Calculated properties

When the reaction Si-H + NH3 → Si-NH2 + H2 of one molecule with one Si-H bond in hydrogenated silicon-rich silicon nitride (SRN, a-SiN:H, H atomic fraction 13%) represented by Si52N56H16 (at one 1.49 Å Si–H bond selected for a low transition-state energy, attacked Si coordinated by 2 H and 2 N, leaving H by 1 Si) is calculated with rev-vdW-DF2 on r2SCAN+rVV10 geometries (remark: not checked against measurements; the glass is a bond-switching model), the encounter complex energy relative to the infinitely separated molecule and glass is -0.18 eV.
When the reaction Si-O + H2S → Si-SH + H-O of one molecule with one Si-O bond in amorphous La2Si2O7 (at one 1.66 Å bond picked as typical, with the attacked Si bonded to 4 O, and the leaving O to 2 Si at an angle of 118° to the bond) is calculated with r2SCAN+rVV10 (remark: not checked against measurements; a learned potential made the glass; other bonds change too; the search is unsure in glasses with a metal), the encounter complex energy relative to the infinitely separated molecule and glass is 1.41 eV.
We ran rev-vdW-DF2 on r2SCAN+rVV10 geometries on the reaction Si-O + HCl → Si-Cl + H-O of one molecule with one Si-O bond in SiO2 glass of ordinary density modelled by the bond-switching method (for one 1.64 Å Si–O bond chosen for its low-energy transition state, attacked Si coordinated by 4 O, leaving O by 2 Si, Si–O–Si angle 113°) (remark: not checked against measurements; the glass is a bond-switching model) and found that its encounter complex energy relative to the infinitely separated molecule and glass is -0.25 eV.
When the reaction Si-O + HCl → Si-Cl + H-O of one molecule with one Si-O bond in SiOCN (amorphous, 11 at% H, model formula Si40O40N18C10H14) (at a representative 1.66 Å Si–O bond, attacked Si coordinated by 2 O, 1 N and 1 C, leaving O by 2 Si, Si–O–Si angle 120°) is calculated with PBE0-D3(BJ) on r2SCAN+rVV10 geometries (remark: not checked against measurements; the glass is a bond-switching model), the encounter complex energy relative to the infinitely separated molecule and glass is -0.12 eV.